Task: estimate the PBEsol result for Mn substituting for Al in Co2AlSi2 (P-3m1) (1 in 6).
Answer: energy of substitution 1.12 eV

Task: estimate the MACE-MPA-0 (machine-learned potential) result for As substituting for Se in LiCu2TaSe4 (P-42m) (1 in 16).
Answer: energy of substitution 1.58 eV

Q: What does PBEsol give for iron replacing chromium (site 3 of 3) in Cr$_7$Mo (R-3m) (1 in 28)?
A: The energy of substitution is 0.31 eV.

Q: What does r2SCAN give for gadolinium replacing yttrium in hexagonal yttrium disilicide (1 in 8)?
A: The energy of substitution is 0.01 eV.

Task: estimate the PBEsol result for tantalum replacing niobium in Z-phase CrNNb (1 in 8).
Answer: energy of substitution 0.03 eV

Task: estimate the optB88-vdW result for sulfur replacing selenium (site 2 of 2) in Sb$_2$Se$_3$Sn$_6$Te (P-1) (1 in 9) (remark: doubtful: it includes the strain energy of another functional's geometry).
Answer: energy of substitution -0.35 eV

Q: What does r2SCAN give for cobalt replacing zirconium (3-fold site) in hexagonal zirconium monoxide (1 in 18)?
A: The energy of substitution is 4.86 eV.

Q: What does MACE-MPA-0 (machine-learned potential) give for Mn substituting for Cr in CrWN2 (Cm) (1 in 8)?
A: The energy of substitution is 0.13 eV.

Q: What does r2SCAN give for Co substituting for Cu in AuCu2Zn (Pmmm) (1 in 16)?
A: The energy of substitution is 0.50 eV.

Task: estimate the TM result for carbon replacing nitrogen in AgHf$_2$NZr (P2/m) (1 in 6) (remark: doubtful: it includes the strain energy of another functional's geometry).
Answer: energy of substitution 1.84 eV

Q: What does PET-OMat-S (machine-learned potential) give for zinc replacing sodium in AsBeNa (P6$_3$/mmc) (1 in 8)?
A: The energy of substitution is 1.95 eV.

Q: What does BLYP give for Ir substituting for Sr (6-fold site) in Sr3SiO5 (P4/ncc) (1 in 12) (remark: doubtful: it includes the strain energy of another functional's geometry)?
A: The energy of substitution is 7.99 eV.

Task: estimate the LDA result for Na substituting for Pb (site 3 of 5) in Pb5SnS2Te4 (Pm) (1 in 10) (remark: doubtful: it includes the strain energy of another functional's geometry).
Answer: energy of substitution -0.65 eV

Q: What does PBEsol give for Pb substituting for Al in PtAuAl4 (P4/mmm) (1 in 16)?
A: The energy of substitution is 1.65 eV.

Task: estimate the HSE06 result for Ge substituting for In in Pt8In2P (Cmmm) (1 in 6) (remark: doubtful: it includes the strain energy of another functional's geometry).
Answer: energy of substitution 0.67 eV

Task: estimate the PET-OMAD-S (machine-learned potential) result for cadmium replacing silver (site 2 of 2) in Ag$_2$MgSe$_4$Sn (I-4) (1 in 8).
Answer: energy of substitution -0.54 eV

Q: What does MACE-MPA-0 (machine-learned potential) give for rhodium replacing iridium in CuGe$_2$IrLa (I-4m2) (1 in 5)?
A: The energy of substitution is -0.42 eV.

Task: estimate the MS1 result for platinum replacing palladium in AgCa$_4$Pd (P4/mcc) (1 in 4) (remark: doubtful: it includes the strain energy of another functional's geometry).
Answer: energy of substitution -0.52 eV

Task: estimate the r2SCAN result for calcium replacing strontium in cubic perovskite strontium metasilicate (1 in 8).
Answer: energy of substitution -0.37 eV

Q: What does optPBE-vdW give for silicon replacing tin in stannite CZTSe (1 in 4)?
A: The energy of substitution is 0.13 eV.

Q: What does PBEsol give for phosphorus replacing arsenic (site 3 of 5) in As$_5$Ga$_6$In$_2$Sb$_3$ (P3m1) (1 in 15)?
A: The energy of substitution is 0.01 eV.

Task: estimate the OFR2 result for Pb substituting for Al (site 3 of 3) in Ag3InAl2Se6 (I-4) (1 in 4) (remark: doubtful: it includes the strain energy of another functional's geometry).
Answer: energy of substitution 2.01 eV

Task: estimate the HSE06 result for Ra substituting for Rb in alpha-RbN3 (I4/mcm) (1 in 8) (remark: doubtful: it includes the strain energy of another functional's geometry).
Answer: energy of substitution 1.18 eV

Task: estimate the r2SCAN+SOC result for Nb substituting for V in Ti2VMo5 (I4/mmm) (1 in 4).
Answer: energy of substitution -0.10 eV